Compound, Symmetry, Functional, Volume [Å^3/atom]
TaRhAl2, "P4/mmm, no. 123", DFT-PBEsol, 15.0